Computed values

1. CaMnZn2 (space group P4/nmm), (100) surface, 6.1 Å film: PBEsol density of states N(E) averaged over approximately E_F ± 0.2 eV 0.977 states/eV per atom, spin polarization around the Fermi energy -8.16 %, maximum site-projected spin moment 2.705 μB
2. NiCu, (101) film, about 8 Å thick ({111} on the underlying cubic axes), with Ru for the outermost Cu: PBE density of states N(E) averaged over approximately E_F ± 0.2 eV 1.495 states/eV per atom
3. orthorhombic scandium niobium silicide ScNbSi₄ (space group Amm2): LDA (remark: doubtful) density of states N(E) averaged over approximately E_F ± 0.2 eV 0.211 states/eV per atom
4. L11 PtCu, (101̄0) slab, 6.3 Å film: PBE density of states N(E) averaged over approximately E_F ± 0.2 eV 0.839 states/eV per atom